Computed values

Within r²SCAN, NaYMgWO6 in P21 is found to have a spontaneous polarization of 20.4 μC/cm², an upper-bound estimate of the polarization reversal barrier Eb of 33.6 meV/atom, a polar well depth ΔE per atom (upper bound) of 33.6 meV/atom, an intrinsic coercive field Ec (upper bound) of 35.5 MV/cm and a nonpolar reference energy per atom above the polar state of 33.6 meV/atom.
Within r²SCAN+rVV10, potassium thioarsenate (K3AsS4) in Pnma is found to have a spontaneous polarization of 0.0 μC/cm².
alpha-platinum dioxide in P63mc was studied in r²SCAN+rVV10, where its spontaneous polarization equals 0.4 μC/cm², its upper-bound estimate of the polarization reversal barrier Eb equals 9.3 meV/atom, its polar well depth ΔE per atom (upper bound) equals 9.3 meV/atom and its nonpolar reference energy per atom above the polar state equals 9.3 meV/atom.
Within r²SCAN+rVV10, Mg3In2Se6 in R3 is found to have a spontaneous polarization of 49.3 μC/cm², an upper-bound estimate of the polarization reversal barrier Eb of 44.0 meV/atom, a polar well depth ΔE per atom (upper bound) of 37.7 meV/atom, an intrinsic coercive field Ec (upper bound) of 18.5 MV/cm and a nonpolar reference energy per atom above the polar state of 37.7 meV/atom.
Within r²SCAN, LaBiAl2O6 in Imm2 is found to have a spontaneous polarization of 51.8 μC/cm², an upper-bound estimate of the polarization reversal barrier Eb of 27.2 meV/atom, a polar well depth ΔE per atom (upper bound) of 27.2 meV/atom, an intrinsic coercive field Ec (upper bound) of 12.1 MV/cm and a nonpolar reference energy per atom above the polar state of 27.2 meV/atom.
CdBeTe2 in Pna21 was studied in r²SCAN+rVV10, where its spontaneous polarization equals 51.1 μC/cm², its upper-bound estimate of the polarization reversal barrier Eb equals 234 meV/atom, its polar well depth ΔE per atom (upper bound) equals 234 meV/atom, its intrinsic coercive field Ec (upper bound) equals 40.1 MV/cm and its nonpolar reference energy per atom above the polar state equals 234 meV/atom.
Within r²SCAN, Mg2VN3 in Cmc21 is found to have a spontaneous polarization of 99.9 μC/cm², an upper-bound estimate of the polarization reversal barrier Eb of 36.1 meV/atom, a polar well depth ΔE per atom (upper bound) of 36.1 meV/atom, an intrinsic coercive field Ec (upper bound) of 13.6 MV/cm and a nonpolar reference energy per atom above the polar state of 36.1 meV/atom.
Within r²SCAN, perovskite bismuth indate in Pna21 is found to have a spontaneous polarization of 72.2 μC/cm², an upper-bound estimate of the polarization reversal barrier Eb of 12.7 meV/atom, a polar well depth ΔE per atom (upper bound) of 7.7 meV/atom, an intrinsic coercive field Ec (upper bound) of 6.7 MV/cm and a nonpolar reference energy per atom above the polar state of 7.7 meV/atom.
Gd4Al4O11 in P1 was studied in r²SCAN, where its spontaneous polarization equals 1.2 μC/cm², its upper-bound estimate of the polarization reversal barrier Eb equals 48.4 meV/atom, its polar well depth ΔE per atom (upper bound) equals 48.4 meV/atom, its intrinsic coercive field Ec (upper bound) equals 1964 MV/cm and its nonpolar reference energy per atom above the polar state equals 48.4 meV/atom.
Sr3Sc4O9 in R3 was studied in r²SCAN, where its spontaneous polarization equals 6.8 μC/cm², its upper-bound estimate of the polarization reversal barrier Eb equals 0.1 meV/atom, its polar well depth ΔE per atom (upper bound) equals 0.1 meV/atom and its nonpolar reference energy per atom above the polar state equals 0.1 meV/atom.
Sr4SnSe5 in I4 was studied in r²SCAN+rVV10, where its spontaneous polarization equals 8.9 μC/cm², its upper-bound estimate of the polarization reversal barrier Eb equals 3.2 meV/atom, its polar well depth ΔE per atom (upper bound) equals 3.2 meV/atom, its intrinsic coercive field Ec (upper bound) equals 3.3 MV/cm and its nonpolar reference energy per atom above the polar state equals 3.2 meV/atom.
Within r²SCAN+U, Y2MnSnO6 in R3 is found to have a spontaneous polarization of 76.4 μC/cm², an upper-bound estimate of the polarization reversal barrier Eb of 84.6 meV/atom, a polar well depth ΔE per atom (upper bound) of 45.7 meV/atom, an intrinsic coercive field Ec (upper bound) of 45.0 MV/cm and a nonpolar reference energy per atom above the polar state of 45.7 meV/atom.